Q: What does optB88-vdW//rev-vdW-DF2 give for the reaction chd* → cyclo[CH2CHCHCHCHCH]* + H* on Ru/Si-terminated CsCl-type RuSi(110) (chd: 1,3-cyclohexadiene) (remark: not checked against measurements)?
A: The energy change of the surface reaction, each species adsorbed on its own is 0.19 eV.

Task: estimate the RPBE//r2SCAN+rVV10 result for initially bare Al(110), after adsorbing 6.7 F per nm² (0.90 nm² cell) (remark: a rebuilt layer, which a real surface needn't reach; r2SCAN+rVV10 missed its lab check on level shifts).
Answer: electron work function 4.95 eV and work function shift with respect to the unmodified surface 0.92 eV

Task: estimate the HSE06 on r2SCAN geometries result for an H that isn't a hydroxyl's at interstitial H (charge 0; with a neutral H atom or a hole on O) in low-density non-crystalline InGaZnO₄ (mass density 5.53 g/cm³) (remark: a learned potential made the glass; such forms are almost never the stable ones; most sites ionize in HSE06).
Answer: mean ¹H A_iso over 10 sites 855 MHz, isotropic part of the hydrogen-1 hyperfine tensor (lowest of 10 sites) 660 MHz, maximum isotropic hfc constant for ¹H (10 sites) 1041 MHz, 1σ spread in A_iso(¹H) across 10 sites 137 MHz, isotropic ¹H hyperfine coupling (mean over the 3 sites where it's bonded to 1 In and 1 Zn) 946 MHz and isotropic ¹H hyperfine coupling (mean over the 6 sites where it's bonded to 2 Zn) 790 MHz

Task: estimate the LAK result for Al₃Ni₂Y (space group No. 191) (structure optimized with r2SCAN).
Answer: ballistic conductance per unit area across the (0001) plane 0.457 ×10¹⁵ S/m², ballistic conductance per unit area across the (10-10) plane 0.381 ×10¹⁵ S/m², ballistic conductance per unit area across the (11-20) plane 0.379 ×10¹⁵ S/m² and ballistic conductance per unit area across the (10-11) plane 0.467 ×10¹⁵ S/m²

Task: estimate the r2SCAN+rVV10 result for HfCl₄ adsorbed on the clean Si-Co-Si-terminated CoSi₂(111) surface (adsorbed as the whole molecule, 0.91 per square nanometre) (remark: at best metastable, as a reacted form is lower in r2SCAN+rVV10).
Answer: Bader charge on the adsorbate (net, positive for electron loss) -0.36 e and work function change upon adsorption 0.12 eV

Q: What does PBE0-D3(BJ)/SMD//B3LYP-D4 with no outer waters give for the aqueous conversion of [Ce(C6H5O2)(H2O)7]²⁺ (capped square antiprismatic, doublet, ligand bound by 1 phenolic O and 1 phenolic OH, protonated at coordinated phenolic O) to [Ce(C6H5O2)(H2O)8]²⁺ (tricapped trigonal prismatic, doublet, ligand bound by 1 phenolic O, protonated at phenolic O) (balanced by liquid water; ligand, in any protonation state: catecholate) (remark: not checked against measurements)?
A: The standard Gibbs free energy change at 25 °C is 9.8 kJ/mol.

Task: estimate the rev-vdW-DF2 result for SiClF₂* dissociation to SiClF* + F* on Si-terminated IrSi(011) (cell axes ordered b < a < c) (remark: this method missed its lab check).
Answer: barrier height from the adsorbed reactant to the transition state 0.28 eV

Q: What does harmonic transition-state theory on optB88-vdW//rev-vdW-DF2 give for the reaction H2* → 2 H* on Al/Sc-terminated Al3Sc(111) precovered with 10.3 H per nm² (simulation cell of 1.16 nm² in the surface plane) (remark: the same calculation in rev-vdW-DF2 missed its lab check on clean surfaces' barriers)?
A: The log₁₀ of the forward rate constant k_f (s⁻¹) at 200 °C is 5.7, the log₁₀ of the forward rate constant k_f (s⁻¹) at 300 °C is 6.9, the log₁₀ of the forward rate constant k_f (s⁻¹) at 400 °C is 7.7, the log10 of the reverse rate constant in s⁻¹ at 300 °C, per site at unit coverages is 5.5 and the log10 of the reactive sticking probability at 300 °C, assuming no blocking by the layer is -6.7.

Task: estimate the r²SCAN result for Ta-decorated Σ5 (310)[001] symmetric tilt GB in face-centred cubic Cu (substitutional (Cu replaced), solute loading 2.47 atoms per nm²).
Answer: min. Ta-Cu interatomic distance, d_min 2.64 Å, Bader partial charge on the Ta solute 1.30 e and additional expansion perpendicular to the boundary plane vs. the clean boundary 0.06 Å

Task: estimate the LAK on r2SCAN geometries result for an O atom (bonded to 2 In and 1 Ga; 3.45 Å from the defect) at interstitial H (charge -1; as a hydroxyl; nearest metals Zn at 2.5 Å, In at 2.7 Å, In at 2.7 Å, In at 2.9 Å and Ga at 3.1 Å) in In-Ga-Zn oxide (amorphous, 4:2:3 metal atomic ratio) (remark: such values missed their lab check; a learned potential made the glass; it may ionize in a larger cell; metals trap two of the electrons, and in HSE06 such forms are almost never as stable as charge +1).
Answer: nuclear quadrupole coupling constant C_Q of ¹⁷O 4.58 MHz

Task: estimate the r2SCAN+rVV10 result for the reaction Al(TMEDA)* + 3 F* → Al vacancy + AlF3(TMEDA)(g) (TMEDA = tetramethylethylenediamine) at a top Al atom (originally bonded to 2 O and 2 F) on non-crystalline Al₂O₃ with 7.2 F atoms per square nanometre (lateral cell area of 1.11 nm²) (remark: not checked against measurements; one patch of a glass that a learned potential made; the surface is metastable, as it has a lower form).
Answer: desorption energy of the etching product 3.20 eV

Q: What does rev-vdW-DF2 give for O at a subsurface interstitial site of Rh(100) (O adlayer at 10.4 at./nm² (6 at./cell), most weakly held atom buried at its energetically preferred site no more than 2.15 Å down, rest of the layer still on the surface) (remark: the layer reconstructs the surface, and other reconstructions may be lower)?
A: The lowest of the three vibrational frequencies of O (host atoms fixed) is 321 1/cm, the ν_mid(O) (middle of 3 modes, fixed host) is 465 1/cm and the highest of the three vibrational frequencies of O (host atoms fixed) is 547 1/cm.

Task: estimate the r²SCAN result for Cu interstitial migration in HfZrO₄ (hafnium zirconate) (space group No. 7) (an ordered alloy, path: the lowest for long-range travel along one line, charge +1) (remark: not checked against measurements).
Answer: E_m 1.13 eV

Q: What does HSE06 give for Lu- and Ta-codoped o-Hf₀.₅Zr₀.₅O₂ (Pca2₁), Lu at 12.5% and Ta at 12.5% of the cation sublattice (unstressed, one Hf₁₂Zr₁₂Lu₄Ta₄O₆₄ special quasi-random structure, single-domain, long axis labelled 1, positive 3 along the polarization relative to the fluorite parent phase) (remark: not checked against measurements)?
A: The piezoelectric charge constant d33 is -1.7 pm/V, the piezoelectric charge constant d31 is -6.0 pm/V, the piezoelectric charge constant d32 is -1.7 pm/V, the piezoelectric charge constant d15 is -4.7 pm/V, the piezoelectric charge constant d24 is 6.6 pm/V and the d33,f with in-plane substrate clamping, along c is -3.70 pm/V.

Q: What does r2SCAN+rVV10 give for HF-adsorbed InP(110) (surface density 0.7 HF nm⁻², no preadsorbed species) (lateral cell area of 1.47 nm²) (remark: from a provisional projection)?
A: The mean ICOHP in the starting surface of the indium–phosphorus back bonds that remain intact, surface In subsequently bonded to 1 added F is -4.89 eV and the mean ICOHP of remaining indium–phosphorus back bonds after the modification at surface In attached to 1 added F is -4.34 eV.

Q: What does optB88-vdW//rev-vdW-DF2 give for the decomposition of surface-bound CH₃C(CH₂)OH to surface-bound CH₃C(CH)OH and hydrogen adatom on Ir(211) (remark: not checked against measurements)?
A: The energy change of the surface reaction, each species adsorbed on its own is -0.32 eV.

Q: What does HSE06 give for Zn on Si's site in Si2N2O (space group Cmc21) (net spin 2 μB at charge 0 and 1 μB at charge -1, in a metastable form at charge -1) (remark: the carrier changes its orbital on the way; such barriers missed their lab check, and real ones can be far lower)?
A: The activation barrier for capture of a hole at charge -1, Marcus model is 0.06 eV.

Task: estimate the ωB97M-V//ωB97X-D3(BJ) result for the gas-phase dissociation AlMe3(py)⁻ → AlMe2(py)⁻ + CH3 (py: pyridine) (remark: not checked against measurements; a ground state's spin is unsure; spin-contaminated).
Answer: dissociation energy D_0 3.68 eV

Q: What does r2SCAN+rVV10 give for a single Hf atom on freestanding graphene with a double vacancy (transition-state structure for through-plane migration across the sheet)?
A: The atom–sheet distance, measured from the sheet's mid-plane is 0.00 Å, the electrons lost by Hf according to Bader charge analysis is 2.32 e, the Hirshfeld-partitioned spin magnetization on Hf is 0.00 Bohr magnetons, the total magnetization is 0 Bohr magnetons, the shortest hafnium–carbon distance is 2.09 Å and the E_def(sheet) is 4.37 eV.

Q: What does r2SCAN+rVV10 give for Ga-doped, O-deficient tetragonal ZrO₂ (P42/nmc) with Ga on 6.25% of cation sites and compensating vacancies on 1.56% of O sites (epitaxial constraint: polar phase (111), biaxial strain +2%, orientation of lowest energy for this phase, 1 SQS, Zr₃₀Ga₂O₆₃) (remark: not checked against measurements; the tetragonal cell is distorted, and is tetragonal only on average)?
A: The min(a_pc, b_pc, c_pc) is 5.103 Å, the b_pc (a_pc ≤ b_pc ≤ c_pc) is 5.104 Å and the maximum pseudocubic lattice parameter is 5.244 Å.

Q: What does HSE06 give for interstitial Al in diamond cubic Si (space group Fd-3m) (in the lowest form on its migration path) (remark: a rival form or path lies close; the same calculation in r2SCAN missed its lab check)?
A: The V_rel (q = +1, E_F = VBM) is 12.6 Å³ and the relaxation volume (charge state +1, electron reservoir at the CBM) is 9.8 Å³.

Task: estimate the ωB97M-V/SMD//B3LYP-D4 result for the fourth transition state in the aqueous cleavage of the Si-O bond of SiF3-OSi(NH2)3 (a cluster model of silicon oxynitride) by HF with H3O⁺ (3 further explicit waters, etchant at 1 mol/L, its parts already together, associative path; at this point: Si-O breaks and H transfer).
Answer: Si–O(leaving group) Wiberg bond index 0.27, q_IAO(central Si) 1.99 e and IAO charge q(O) of the leaving atom -0.88 e

Task: estimate the r²SCAN result for Al-terminated D513 Ni2Al3(0001) with a flat, clean surface (cut with its top layer 1.44 Å above the next (Al) layer, primitive surface cell).
Answer: Δd_12/d_12 -2.0 %

Task: estimate the r2SCAN+rVV10 result for P21/c-phase ZrO₂ with 6.25% of cation sites La, 3.12% of cation sites Ce and 1.56% of O sites vacant to compensate charge (0 GPa, Zr₂₉La₂CeO₆₃ quasirandom supercell, single configuration) (remark: not checked against measurements).
Answer: min(a_pc, b_pc, c_pc) 5.162 Å, b_pc (a_pc ≤ b_pc ≤ c_pc) 5.275 Å and maximum pseudocubic lattice parameter 5.297 Å

Task: estimate the PBEsol result for the Si–vacancy pair moving on the Ga sublattice in β-gallia (path: the lowest for long-range travel within one plane, charge -2) (remark: depends on the cell's size; a rival form or path lies close; not checked against measurements).
Answer: lowest principal value of the migration dipole tensor, P_saddle − ⟨P_ground⟩ with the ground state averaged over its orientations (positive when it dilates the lattice) -3.9 eV, intermediate principal component of the activation elastic dipole, saddle point minus orientation-averaged ground state (positive if it expands the crystal) 2.2 eV and largest eigenvalue of ΔP_ij = P_ij(saddle) − ⟨P_ij(ground state)⟩ averaged over orientations (positive for lattice expansion) 10.0 eV

Task: estimate the r²SCAN result for CdMo6Se8 (space group R-3).
Answer: lattice parameter a (hexagonal setting) 9.807 Å and hexagonal lattice constant c 11.369 Å

Q: What does r2SCAN+rVV10 give for a vacuum-separated ZrO₂ (111) slab containing 5 cation planes and constructed from the non-centrosymmetric orthorhombic structure (space group Pca2_1) (polar along c, each face carrying 4 NH in place of 4 O per 46 Å²) (remark: not checked against measurements)?
A: The ⟨d_bond⟩ in cation layer 1 from the P+ face is 2.157 Å, the ⟨d_bond⟩ in cation layer 2 from the P+ face is 2.144 Å, the ⟨d_bond⟩ in cation layer 3 from the P+ face is 2.139 Å, the ⟨d_bond⟩ in cation layer 4 from the P+ face is 2.157 Å and the ⟨d_bond⟩ in cation layer 5 from the P+ face is 2.154 Å.

Task: estimate the r2SCAN+rVV10 result for the reaction In(C2H5)3* → In vacancy + In(C2H5)3(g) at a top In atom (originally bonded to 6 F) on InF₃ (01-12) surface (lateral cell area of 1.17 nm²) (remark: not checked against measurements; a ligand is more a radical than an anion; a state may be metastable; electrons also move or pair; its electronic state is in doubt).
Answer: desorption energy of the etching product 0.78 eV

Task: estimate the PBEsol result for GaPd₂ (space group No. 62) (r²SCAN geometry, b < a < c setting).
Answer: ballistic conductance per unit area across the (111) plane 0.583 ×10¹⁵ S/m²

Q: What does ωB97M-V/SMD//B3LYP-D4 give for the third intermediate in the aqueous cleavage of the Si-N bond of Si(NHSiH3)2F-NHSiH3 (a cluster model of silicon nitride) by NH3 (3 further explicit waters, etchant at 1 mol/L, associative path; at this point: adduct)?
A: The Si–N(leaving group) Wiberg bond index is 0.40, the q_IAO(central Si) is 1.74 e, the IAO charge q(N) of the leaving atom is -0.92 e and the bond order (Wiberg) of the new Si–O linkage is 0.54.

Q: What does r2SCAN + spin-orbit coupling + Boltzmann transport with a constant mean free path give for Cu₄Ge₄Sc₃ (space group No. 71) (r2SCAN-relaxed structure, a < b < c) (remark: not checked against measurements)?
A: The three-axis average of the transverse orbital MR at a field-mean free path product of 100 T nm is 1.2 %, the three-axis average of the transverse orbital MR at a field-mean free path product of 1000 T nm is 33 %, the longitudinal orbital MR ratio [ρ(B) − ρ(0)]/ρ(0) at Bℓ = 100 T nm, three-axis mean is 0.44 % and the longitudinal orbital MR ratio [ρ(B) − ρ(0)]/ρ(0) at Bℓ = 1000 T nm, three-axis mean is 7.6 %.

Task: estimate the ωB97X-D3(BJ) result for gaseous SbClBr⁺ (singlet, cation of: bromochloroantimony).
Answer: harmonic vibrational wavenumber (mode 1 of 3, in increasing order) 128 1/cm, harmonic vibrational wavenumber (mode 2 of 3, in increasing order) 323 1/cm and harmonic vibrational wavenumber (mode 3 of 3, in increasing order) 449 1/cm